{"formula": "conversion of cyclo[CH2CH2CH2CH2CH2]* to cyclo[CH2CH2CH2CH2CH]* + H* over PtSi(011) (Si-terminated, axes chosen so that b < a < c)", "xc": "RPBE//rev-vdW-DF2", "remark": "the reactant is unbound in this method, so this means little", "forward barrier Ea,fwd, referenced to the adsorbed reactant [eV]": 1.32}
{"formula": "O2* on Cu(111)", "xc": "RPBE//rev-vdW-DF2", "remark": "the same calculation in rev-vdW-DF2 missed its lab check", "energy of adsorption (negative = exothermic) [eV]": -0.18, "formation energy ΔEf with respect to gaseous H2O and H2 [eV]": 4.54}
{"formula": "heavily beryllium-doped GaN (P63mc, 2.78% of the gallium replaced, 1.2×10²¹ dopant atoms/cm³)", "case": "periodic dopants in the neutral charge state, lattice vectors of the r2SCAN-relaxed undoped host, spin-orbit effects omitted", "xc": "LAK on r²SCAN geometries", "remark": "the same calculation in HSE06 missed its lab check", "increase in the optical gap ΔEg,opt [eV]": 0.269, "optical (conductivity) effective mass of holes [m₀]": 1.49, "unscreened plasma frequency [eV]": 1.06}
{"formula": "Hf3Sb", "sg": "I-4", "case": "r2SCAN structure", "xc": "PBEsol + Boltzmann transport with a constant relaxation time", "remark": "the same calculation in r2SCAN missed its lab check on Hall coefficients for a constant mean free path; so anisotropic that a polycrystal's value can lie far from the mean", "normal Hall coefficient at 295 K (low field along a, negative for n-type conduction) [×10⁻¹⁰ m³/C]": -19.7, "initial slope dρ_H/dB of the ordinary Hall resistivity at 295 K for B ∥ c (negative if electron-like) [×10⁻¹⁰ m³/C]": 1.31, "directional mean of the ordinary Hall coefficient for ωcτ ≪ 1 at 295 K (RH < 0 for electrons) [×10⁻¹⁰ m³/C]": -12.7}
{"formula": "SH adsorbed on hydroxylated α-Al2O3(0001) with 15.3 × 10¹⁴ bridging OH per cm²", "case": "molecular adsorbate, areal density 0.73 nm⁻²", "xc": "r²SCAN+rVV10", "remark": "not checked against measurements", "adsorption energy, defined as E(adsorbate/surface) − E(surface) − E(free adsorbate) [eV]": -0.60}
{"formula": "gas-phase reaction Cu(hfac)(cod) → Cu(cod) + hfac", "case": "cod: 1,5-cyclooctadiene, hfac: hexafluoroacetylacetonate", "xc": "rev-vdW-DF2//PBE0-D3(BJ)", "remark": "not checked against measurements", "ΔH_rxn at 298 K [kJ/mol]": 492.0}
{"formula": "zirconium atom replacing tungsten next to a missing selenium atom in a free-standing 2H-WSe2 monolayer", "xc": "hybrid DFT (HSE06)", "remark": "such values missed their lab check", "ε(+/0) − Ev [eV]": -0.16, "Ec − ε(+/0) [eV]": 2.23, "(+1/0) transition level referenced to vacuum [eV]": -5.63, "ε(0/-) − Ev [eV]": 0.64, "Ec − ε(0/-) [eV]": 1.44, "(0/-1) transition level referenced to vacuum [eV]": -4.84}
{"formula": "the reaction RuCl4* + AlH3* → AlH3Cl* + RuCl3* on Al-terminated RuAl(100)", "xc": "harmonic transition-state theory on optB88-vdW//rev-vdW-DF2", "remark": "the same calculation in rev-vdW-DF2 missed its lab check on barriers", "200 °C forward rate constant per site at unit coverages, log10(k/s⁻¹)": 6.3, "300 °C forward rate constant per site at unit coverages, log10(k/s⁻¹)": 7.5, "400 °C forward rate constant per site at unit coverages, log10(k/s⁻¹)": 8.3}
{"formula": "Mo(110)-(2×1) with 0.5 ML of O in threefold hollow sites", "case": "surface O atom (bonded to 3 Mo, and to Al of the adsorbate; 0.1 Å above the adsorbate-free surface's top heavy atom) beside intact adsorbed AlMe2(OiPr), coverage = 0.89/nm2", "xc": "PBEsol ΔSCF on r²SCAN+rVV10 geometries", "remark": "its lab check passed, but had no case like this; at best metastable, as a reacted form is lower", "O 1s BE (vs. EF, one-point calibration to experiment) [eV]": 531.13}
{"formula": "gaseous ReO3H", "case": "name: hydridotrioxorhenium", "xc": "binary-encounter-Bethe (BEB) theory on Hartree-Fock orbitals with an ωB97M-V threshold", "remark": "not checked against measurements; Hartree-Fock's electronic state may differ from DFT's", "total electron-impact ionization cross section at the peak [Å²]": 7.63, "electron ionization (EI) cross-section peak energy [eV]": 99}
{"formula": "Co", "sg": "No. 194", "case": "open [1-100] step on the (0001) surface, average of the two alternating single-layer steps on the unreconstructed stepped (11-24) surface with 2.5 Å wide terraces", "xc": "r²SCAN+rVV10 on rescaled PBEsol geometries", "remark": "this method missed its lab check", "step energy per repeat unit along the edge [meV]": 857, "step formation energy β per unit length [meV/Å]": 200.7}
{"formula": "SiH3 adsorbate layer on the Si termination of C49-TiSi2(021) (axis convention a < c < b)", "case": "1.36 nm² surface supercell", "xc": "rev-vdW-DF2", "Φ(θ = 8.8 nm⁻²) [eV]": 4.58, "q_Bader per adsorbate (average, 8.8 nm⁻²) [e]": -0.09, "Φ(θ = 9.6 nm⁻²) [eV]": 4.48, "q_Bader per adsorbate (average, 9.6 nm⁻²) [e]": -0.13}
{"formula": "diamond cubic Si", "case": "divacancy (V2), charge +1, spin 1/2, about C2h symmetry, nucleus: Si with 3 Si at 2.36 to 2.44 Å, 3.7 Å from the atom with the most spin, mean of 4 alike", "xc": "r²SCAN on HSE06 geometries", "remark": "the ground state is unsure; not the lowest state that a search found", "atomic spin population (Voronoi partitioning) [electrons]": 0.012}
{"formula": "O vacancy near the interface of Hf0.5Zr0.5O2/SiO2 on Si(001)", "case": "1.8 Å into the amorphous Hf0.5Zr0.5O2 from interface 3, the second interface of SiO2 with Hf0.5Zr0.5O2, at a site bonded to 1 Hf + 1 Si", "xc": "DFT (r2SCAN)", "remark": "one site in one model; one charge is only metastable; not converged with the cell's size; a lower structure may be missing; the same calculation in HSE06 missed its lab check", "E(+2/0) − EV, with EV of Si [eV]": -0.79}
{"formula": "CH2N adsorbed on N-terminated ε-TaN(10-11)", "xc": "optB88-vdW//rev-vdW-DF2", "remark": "the same calculation in rev-vdW-DF2 missed its lab check", "formation energy E_f with respect to gaseous CH4, NH3 and H2 [eV]": -0.37}
{"formula": "non-crystalline In-Zn oxide of metal composition In:Zn = 1:3", "case": "O atom (of a hydroxyl; neighbours Zn at 2.04 Å (which has 5 O), Zn at 2.10 Å (4 O), In at 2.32 Å (6 O); H at 0.970 Å; 0.97 Å from the defect) at interstitial H (charge +1; as a hydroxyl; nearest metals Zn at 2.4 Å, Zn at 2.4 Å, Zn at 2.4 Å, In at 2.5 Å and In at 2.7 Å), convolved with a 1 eV broadening function, energies calibrated on the observed peak of ZnO", "xc": "r²SCAN with half a core hole", "remark": "such values missed their lab check; a learned potential made the glass", "onset energy of the oxygen K-edge NEXAFS spectrum at the 0.25 Mb level [eV]": 533.61, "center of gravity of the O K-edge absorption from 528 to 548 eV [eV]": 539.83, "O K-edge XANES peak energy (peak 1 of 2) [eV]": 538.1, "energy position of oxygen K-edge XANES peak 2 of 2 [eV]": 540.1}